We ran r2SCAN+rVV10 on the reaction Si-N + HCl → Si-Cl + H-N of one molecule with one Si-N bond in Si-rich a-SiN:H with 13 at.% H (Si$_{52}$N$_{56}$H$_{16}$ model) (for cleavage of one 1.78 Å bond selected for a low saddle-point energy, between the attacked Si (bonded to 3 N, 1 Si) and the leaving N (bonded to 3 Si, at 103° and 113° to the bond)) (remark: this method missed its lab check on reaction energies; the glass is a bond-switching model; the attacked bond doesn't fully break) and found that its ΔG$_{r}$ (T = 25 °C, p$_{i}$ = 1 bar for every gas) is -0.19 eV, its ΔG$_{r}$ (T = 400 °C, p$_{i}$ = 1 bar for every gas) is 0.40 eV and its ΔG$_{r}$ (T = 900 °C, p$_{i}$ = 1 bar for every gas) is 1.16 eV.